Simulation summary

rhombohedral ordered Cd$_{0.2}$Zn$_{0.8}$S$_{0.4}$Te$_{0.6}$ (R3m, No. 160), (11$\bar{2}$0) surface plane, slab thickness = 6.2 Å
functional: PBEsol+D3(BJ)
ionization potential: 5.52 eV

monoclinic Zn$_2$Ca$_3$Si$_4$ (C2/m, No. 12), (010) surface plane, slab thickness = 4.1 Å
functional: DFT-r2SCAN
⟨d$_{NN}$⟩: 2.578 Å
z$_{max}$ − z$_{min}$ of the slab's atomic positions: 3.554 Å
shortest nearest-neighbor distance: 2.354 Å

orthorhombic Al$_6$NiCu$_3$ (Amm2, No. 38)
functional: DFT-HSE06
formation energy per atom: -0.20 eV per atom

orthorhombic SnCsF$_3$ (Pnma, No. 62), (010) surface plane, slab thickness = 9.0 Å
functional: DFT-HSE06
calculated minimum vertical band gap: 4.943 eV

monoclinic TiGeO$_4$ (P2$_1$/c, No. 14), (001) surface plane, slab thickness = 9.8 Å
functional: DFT-HSE06
calculated E$_{gap}$: 3.64 eV

monoclinic CrV$_4$Ti (C2/m, No. 12)
functional: SCAN+rVV10
calculated E$_{gap}$: 0.00 eV

Hf6ReW2Pt3 (Cmmm)
functional: SCAN
near-Fermi-level density of states (DOS, window half-width ≈ 0.4 eV): 0.572 states/eV per atom

tetragonal TiS$_2$ (I4$_1$/amd, No. 141), Ti-site Ag (Ag$_{\mathrm{Ti}}$), on 1 of 8 sublattice sites
functional: DFT-PBEsol
substitutional energy: 5.49 eV

tetragonal CdNaSb (P4/nmm, No. 129), Cd-site Al (Al$_{\mathrm{Cd}}$), on 1 of 8 sublattice sites
functional: PET-MAD-S 1.6 (machine-learned potential)
substitutional energy: 0.30 eV

rhombohedral CuAgCo$_2$ (R$\bar{3}$m, No. 166), (11$\bar{2}$0) surface plane, slab thickness = 5.2 Å
functional: DFT-r2SCAN
work function φ: 4.26 eV

Sc3Cu (Immm), (010) surface, 7.1 Å film
functional: DFT-HSE06
near-Fermi-level density of states (DOS, window half-width ≈ 0.2 eV): 0.944 states/eV per atom

rhombohedral Al$_2$Cu$_4$Ni (R3m, No. 160), (11$\bar{2}$0) surface plane, slab thickness = 4.0 Å
functional: DFT-r2SCAN
⟨d$_{NN}$⟩: 2.425 Å
z$_{max}$ − z$_{min}$ of the slab's atomic positions: 2.989 Å
shortest nearest-neighbor distance: 2.337 Å

La2Pt3PdSn2 (P3m1), (11-20) surface, 6.9 Å film
functional: DFT-HSE06
work function φ: 3.53 eV

monoclinic TiScSr$_2$O$_6$ (C2/m, No. 12), neutral vacant O site (Va$_{\mathrm{O}}$) (4-fold site), calculated in a cell of 30 atoms
functional: DFT-r2SCAN
mean radial displacement of the defect's first coordination shell (positive outward): 0.156 Å
maximum atomic displacement in the host lattice: 0.519 Å

RuY$_2$Ca, (110) film, ≈10-Å-thick layer with the outermost Ca substituted by Ba, indices in the ordered crystal's lattice basis
functional: DFT-PBEsol
near-Fermi-level density of states (DOS, window half-width ≈ 0.2 eV): 1.064 states/eV per atom

rhombohedral GaAuPd$_2$Sc$_4$ (R$\bar{3}$m, No. 166), (10$\bar{1}$0) surface plane, slab thickness = 5.4 Å
functional: DFT-r2SCAN
near-Fermi-level density of states (DOS, window half-width ≈ 0.2 eV): 0.730 states/eV per atom

trigonal Al$_5$Ni (P$\bar{3}$m1, No. 164), (10$\bar{1}$0) surface plane, slab thickness = 7.3 Å
functional: DFT-HSE06
work function φ: 4.31 eV

Mg2CdZnO4 (Cmmm)
functional: DFT-r2SCAN
remark: doubtful
m$_h$* (harmonic average over directions): 0.706 m₀

Ca2PdAu (Fm-3m)
functional: HISS+SOC
calculated E$_{gap}$: 0.00 eV

orthorhombic Nb$_{25}$La$_2$C$_{27}$ (Immm, No. 71), dopants on nearby sites
functional: DFT-r2SCAN
d$_{min}$(La–La): 3.018 Å

tetragonal BaHAt (P4/nmm, No. 129)
functional: HSEsol
calculated E$_{gap}$: 3.41 eV

ZrNbMoN3 (P-3m1), neutral Mo-on-Nb antisite, 48-atom cell
functional: DFT-r2SCAN
near-Fermi-level density of states (DOS, window half-width ≈ 0.4 eV): 0.394 states/eV per atom

orthorhombic Pb$_4$BaTe$_2$S$_3$ (Imm2, No. 44)
functional: GLLB-SC
m$_h$* (harmonic average over directions): 0.203 m₀

AlInGaTe3 (C2/m)
functional: DFT-r2SCAN
atomic volume: 27.2 Å3/atom

tetragonal CeMg$_2$Si$_2$ (P4/mmm, No. 123), Ce-site Sr (Sr$_{\mathrm{Ce}}$), 25% Sr doping
functional: DFT-PBEsol
spin polarisation in the vicinity of the Fermi level: 45.17 %
net spin magnetic moment per cell: 2.182 Bohr magnetons
highest spin magnetic moment among all atomic sites: 0.701 Bohr magnetons

MgTi (P4/nmm)
functional: DFT-HSE06
near-Fermi-level density of states (DOS, window half-width ≈ 0.2 eV): 0.378 states/eV per atom
Fermi velocity averaged over the Fermi surface: 4.484 10⁵ m/s

Ir3Ge (I4/mcm)
functional: TM
near-Fermi-level density of states (DOS, window half-width ≈ 0.2 eV): 0.585 states/eV per atom

triclinic MoSCl$_3$ (P$\bar{1}$, No. 2), S-site As (As$_{\mathrm{S}}$), on 1 of 8 sublattice sites
functional: HSE06+D3(BJ)
calculated HOMO-LUMO gap: 1.502 eV
net spin magnetic moment per cell: 7 Bohr magnetons
highest spin magnetic moment among all atomic sites: 1.082 Bohr magnetons

monoclinic Sb$_2$OSTe (C2/m, No. 12)
functional: r²SCAN+D3(BJ)
m$_e$*: 0.24 m₀

hexagonal Pt$_3$Fe (P6$_3$/mmc, No. 194), neutral H interstitial (H$_{\mathrm{i}}$), Pt-rich limit, 24-atom supercell
functional: DFT-r2SCAN
ΔE$_f$: 0.60 eV

cubic RuYKH$_6$ (F$\bar{4}$3m, No. 216), K-site Sr (Sr$_{\mathrm{K}}$), on 1 of 8 sublattice sites
functional: DFT-PBEsol
substitutional energy: -1.32 eV

rhombohedral ordered Cd$_{0.5}$Zn$_{0.5}$O (R3m, No. 160), O-site Cl (Cl$_{\mathrm{O}}$) (next to 3 Cd and 1 Zn), on 1 of 16 sublattice sites
functional: DFT (LDA)
remark: doubtful: it includes the strain energy of another functional's geometry
substitutional energy: 1.14 eV